DFT results

Crystal  Symmetry  Case  Functional  Remark  Result
Al3Zr  Pm-3m  Al-Zr divacancy  r2SCAN meta-GGA  this method missed its lab check on diffusion in compounds; a lower path may exist  migration barrier 2.45 eV; activation energy of diffusion, formation plus migration (stoichiometric crystal at 300 °C) 3.81 eV; migration barrier counted from the lowest metastable state on its path 2.32 eV
TiTaN2  I41/amd  Ni migration by the interstitial mechanism, an ordered alloy  PBEsol on r2SCAN geometries  not checked against measurements  migration barrier (along [100]) 0.83 eV; migration barrier (in all three dimensions) 0.90 eV; solution energy at the highest saddle (against bulk Ni) 6.76 eV